Calculated properties

## PbLaFe2O6 in R32
GGA-PBEsol results
density: 8.242 g/cm³
mean distance to the nearest neighbour: 2.043 Å
lattice constant a: 5.415 Å
lattice constant c: 13.18 Å
mean distance from the Pb site to its 12 nearest neighbours: 2.705 Å

## KYSn2O6 in Amm2, started as Cm
r2SCAN meta-GGA results
density: 5.782 g/cm³
mean distance to the nearest neighbour: 2.132 Å
lattice constant a: 8.098 Å
lattice constant b: 5.674 Å
lattice constant c: 5.768 Å
shortest distance from Sn to another atom: 2.006 Å

## Bi₂O₆PbZr in R3, no. 146
DFT-LDA results
density: 8.946 g/cm³
mean distance to the nearest neighbour: 2.175 Å
lattice constant a: 5.980 Å
lattice constant c: 14.61 Å
mean distance from the Zr site to its 6 nearest neighbours: 2.113 Å

## Al₂O₆PbSn in R32, no. 155
r2SCAN meta-GGA results
density: 7.415 g/cm³
mean distance to the nearest neighbour: 1.976 Å
lattice constant a: 5.291 Å
lattice constant c: 13.19 Å
mean distance from the Pb site to its 3 nearest neighbours: 2.398 Å

## Al₄RhRu₃ in P4/mmm, no. 123, ordered P4/mmm structure with 33% unlike-atom pairs
r2SCAN meta-GGA results
density: 8.063 g/cm³
mean distance to the nearest neighbour: 2.578 Å

## Ga₂GeTe₄ in I-4m2, no. 119
r2SCAN meta-GGA results
density: 6.245 g/cm³
mean distance to the nearest neighbour: 2.789 Å
lattice constant a: 5.821 Å
lattice constant c: 11.34 Å
mean distance from the Ga site to its 6 nearest neighbours: 2.866 Å

## Ga₂O₃ in P-4m2, no. 115
GGA-PBEsol results
density: 5.528 g/cm³
mean distance to the nearest neighbour: 2.020 Å
lattice constant a: 3.409 Å
lattice constant c: 4.845 Å
mean distance from the Ga site to its 6 nearest neighbours: 2.055 Å
observed: Ga2O3 (α, R-3c): density 6.44 g/cm³ (X-ray density)

## MgO₄SnZn₂ in Pm, no. 6
GGA-PBEsol results
density: 5.241 g/cm³
mean distance to the nearest neighbour: 1.996 Å
lattice constant a: 5.470 Å
lattice constant b: 3.326 Å
lattice constant c: 5.897 Å
β of the conventional cell: 94.06 °

## AlW in R-3m, no. 166
GGA-PBE results
density: 11.10 g/cm³
mean distance to the nearest neighbour: 2.794 Å
lattice constant a: 2.835 Å
lattice constant c: 13.59 Å
mean distance from the W site to its 12 nearest neighbours: 2.815 Å

## AgCu₂Sn in Fm-3m, no. 225, (001) biaxial strain, ε = +2.25%
r2SCAN meta-GGA results
density: 9.348 g/cm³
mean distance to the nearest neighbour: 2.735 Å
shortest distance from Ag to its first shell of neighbours: 2.735 Å
longest distance from Ag to its first shell of neighbours: 2.735 Å
strain normal to the (001) plane: -4.074 %

## CuLi₂NaSe₄Zr in P-42m, no. 111
GGA-PBE results
density: 3.487 g/cm³
mean distance to the nearest neighbour: 2.602 Å
lattice constant a: 6.413 Å
lattice constant c: 5.878 Å
mean distance from the Zr site to its 4 nearest neighbours: 2.517 Å

## O₈TiZr₃ in C222, no. 21
GGA-PBE results
density: 4.488 g/cm³
mean distance to the nearest neighbour: 2.026 Å
lattice constant a: 5.612 Å
lattice constant b: 10.55 Å
lattice constant c: 5.621 Å
mean distance from the Zr site to its 6 nearest neighbours: 2.103 Å